Computed values

optB88-vdW on rev-vdW-DF2 geometries predicts that an ordered monolayer of the thiol C11H24OS (R-SH → RS* + H*, R = 11-hydroxyundecyl, H* on a surface anion) on clean monoclinic WO3(001) (remark: not checked against measurements; a small difference, which magnifies errors; at one density or more, protons moved, so the layer isn't quite the equation's product) has a ΔE per added molecule (1.84 → 3.69 molecules/nm², ΔE < 0 favorable) of -2.6 eV.

r2SCAN+rVV10 predicts that an inhibitor layer of pinacolborane (bound by HBpin → BC6H12O2* + ½ H2) on clean tungsten (110) surface (1.48 nm² surface unit cell) (remark: this method missed its lab check on layers' densities and losses; this form may be reached only by further steps) has a mean reaction energy of the molecules added between 0 and 0.7 per nm² of -2.27 eV, a mean reaction energy of the molecules added between 0.7 and 1.3 per nm² of -2.36 eV, a mean reaction energy of the molecules added between 1.3 and 2 per nm² of -2.13 eV and a mean reaction energy of the molecules added between 2 and 2.7 per nm² of -1.11 eV.

BEEF-vdW on rev-vdW-DF2 geometries gives an ordered monolayer of the aminosilane C14H16F17NSi (O-H* + R-SiMe2(NMe2) → O-SiMe2R* + HNMe2, R = 1H,1H,2H,2H-perfluorodecyl) on silanol-terminated alpha-quartz SiO2(0001) (9.7 OH nm⁻², all geminal) (remark: not checked against measurements; a small difference, which magnifies errors) a ΔE per added molecule (1.95 → 2.44 molecules/nm², ΔE < 0 favorable) of -0.8 eV and a ΔE per added molecule (2.44 → 3.25 molecules/nm², ΔE < 0 favorable) of 4.1 eV.

RPBE//r2SCAN+rVV10 gives an inhibitor layer of ethanol (bound by EtOH → C2H5O* + ½ H2) on bare Cu(111) (1.48 nm² cell) (remark: r2SCAN+rVV10 missed its lab check on layers' densities and losses) a mean reaction energy of the molecules added between 4 and 4.7 per nm² of 1.10 eV and a mean reaction energy of the molecules added between 4.7 and 5.4 per nm² of 1.48 eV.

BEEF-vdW on rev-vdW-DF2 geometries gives an ordered monolayer of the silanetriol C8H20O3Si (O-H* + R-Si(OH)3 → O-Si(OH)2R* + H2O, R = octyl) on (0001) surface of β-Si3N4 with OH and NH coverages of 6.0 and 6.0 nm⁻² (remark: not checked against measurements; the silanes aren't cross-linked; a small difference, which magnifies errors) a ΔE per added molecule (2.00 → 4.00 molecules/nm², ΔE < 0 favorable) of -0.2 eV.

RPBE//r2SCAN+rVV10 predicts that an inhibitor layer of methanesulfonic acid (bound by MeSO3H → CH3SO3* + ½ H2) on bare Mo(110) (1.54 nm² cell) (remark: r2SCAN+rVV10 missed its lab check on layers' densities and losses) has a mean reaction energy of the molecules added between 3.9 and 4.6 per nm² of -0.58 eV, a mean reaction energy of the molecules added between 4.6 and 5.2 per nm² of 0.45 eV, a mean reaction energy of the molecules added between 5.2 and 5.9 per nm² of 0.31 eV and a mean reaction energy of the molecules added between 5.9 and 6.5 per nm² of 4.10 eV.

rev-vdW-DF2//r2SCAN+rVV10 predicts that an inhibitor layer of acetone (bound by acetone → C3H5O* + ½ H2) on bare Ru(0001) (1.57 nm² cell) (remark: r2SCAN+rVV10 missed its lab check on layers' densities and losses) has a mean reaction energy of the molecules added between 4.4 and 5.1 per nm² of -0.04 eV.

ωB97M-V//r2SCAN+rVV10 gives an inhibitor layer of 1,2,4-triazole (bound by triazole + OH* → C2H2N3* + H2O) on amorphous HfO2 surface bearing 6.7 OH groups per nm² (1.19 nm² surface unit cell) (remark: r2SCAN+rVV10 missed its lab check on layers' densities and losses; one patch of a glass that a learned potential made) a mean reaction energy of the molecules added between 0 and 0.8 per nm² of -0.46 eV, a mean reaction energy of the molecules added between 0.8 and 1.7 per nm² of -0.73 eV, a mean reaction energy of the molecules added between 1.7 and 2.5 per nm² of -0.10 eV, a mean reaction energy of the molecules added between 2.5 and 3.3 per nm² of -0.64 eV, a mean reaction energy of the molecules added between 3.3 and 4.2 per nm² of -0.23 eV and a mean reaction energy of the molecules added between 4.2 and 5 per nm² of 0.69 eV.

rev-vdW-DF2 predicts that an ordered monolayer of the amine C6H7N (R-NH2 → RNH2*, R = phenyl) on clean (0001) facet of α-phase Al2O3 (remark: not checked against measurements; a small difference, which magnifies errors) has a ΔE per added molecule (2.56 → 3.41 molecules/nm², ΔE < 0 favorable) of -1.8 eV and a ΔE per added molecule (3.41 → 5.11 molecules/nm², ΔE < 0 favorable) of -0.6 eV.

BEEF-vdW on rev-vdW-DF2 geometries gives an ordered monolayer of the thiol C6H6S (R-SH → RS* + H*, R = phenyl, H* on a surface anion) on bare anatase TiO2(101) (remark: not checked against measurements; a small difference, which magnifies errors; at one density or more, protons moved, so the layer isn't quite the equation's product) a ΔE per added molecule (2.58 → 3.45 molecules/nm², ΔE < 0 favorable) of 0.3 eV.

optB88-vdW on rev-vdW-DF2 geometries predicts that an ordered monolayer of the phosphonic acid C2H7O3P (R-PO(OH)2 → RPO3H* + H*, R = ethyl, H* on a surface anion) on bare monoclinic ZrO2(-111) (remark: not checked against measurements; a small difference, which magnifies errors; at one density or more, a proton has passed between the heads, so the equation gives their average form; at one density or more, protons moved, so the layer isn't quite the equation's product) has a ΔE per added molecule (2.25 → 4.51 molecules/nm², ΔE < 0 favorable) of -2.2 eV.

optB88-vdW//r2SCAN+rVV10 predicts that an inhibitor layer of chlorotrimethylsilane (bound by SiMe3Cl → SiC3H9* + Cl*) on clean (100)-oriented TiN surface (1.78 nm² surface unit cell) (remark: r2SCAN+rVV10 missed its lab check on layers' densities and losses; its electronic state is in doubt) has a mean reaction energy of the molecules added between 0 and 0.6 per nm² of -0.90 eV, a mean reaction energy of the molecules added between 0.6 and 1.1 per nm² of -0.88 eV, a mean reaction energy of the molecules added between 1.1 and 1.7 per nm² of -0.74 eV, a mean reaction energy of the molecules added between 1.7 and 2.2 per nm² of -0.50 eV and a mean reaction energy of the molecules added between 2.2 and 2.8 per nm² of 1.71 eV.